First-principles data

compound & symmetry & case & method & result \\
\hline
WMo2ReS8 & P-6m2 & - & vdW-DF-C09 & V/N 17.2 A^3/atom \\
Nb$_5$S$_4$ & I4/m, #87 & - & vdW-DF & D(E) averaged from about 0.2 eV below to about 0.2 eV above E$_F$ 0.550 states/eV per atom \\
Sn$_4$Ta$_4$C$_5$Ge$_3$ & P3m1, #156 & - & r2SCAN meta-GGA & D(E) averaged from about 0.4 eV below to about 0.4 eV above E$_F$ 0.511 states/eV per atom \\
Ni$_8$GeSi$_7$ & Pm, #6 & uniaxial strain ε = +4.5% along [100] & r2SCAN meta-GGA & V/N 12.2 A^3/atom \\
ZrHfO$_4$ & P4/mmm, #123 & keeping the ZrTiO$_4$ lattice & GGA-PBEsol & conduction-band effective mass 0.78 m_0 \\
GeSiO3 & Pm-3m & - & GGA-PBEsol & bulk modulus B 240 GPa \\
TaCrAlC & P$\bar{3}$m1, #164 & P = 15 GPa & r2SCAN meta-GGA & D(E) averaged from about 0.2 eV below to about 0.2 eV above E$_F$ 0.337 states/eV per atom \\
MoReSe$_4$ & P$\bar{6}$m2, #187 & - & r2SCAN meta-GGA & total magnetic moment per atom 0.17 μB per atom \\